First-principles data

amorphous Al2O3 bearing 7.2 OH groups per square nanometer, surface O atom (bonded to 2 Al, and to Ti of the adsorbate; 1.8 Å below the adsorbate-free surface's top heavy atom) beside intact adsorbed TiBr4, coverage = 0.90/nm2
functional: r2SCAN+rVV10
remark: one small patch, and a learned potential made the glass; the surface is metastable, as it has a lower form; partly dissociated, with a bond stretched by over 18%; a bond of the surface opens
min. O-Al bond distance: 1.85 Å
longest O–Al bond: 1.88 Å
oxygen–titanium bond distance to the adsorbate: 2.04 Å